We ran r2SCAN+rVV10 on K3Sc2CrSe6 (space group C2/m) and found that its enthalpy of formation is -1.6 eV per atom.
When Ra4NiRe2O12 (space group R-3m) is calculated with r2SCAN+U, the enthalpy of formation is -2.5 eV per atom.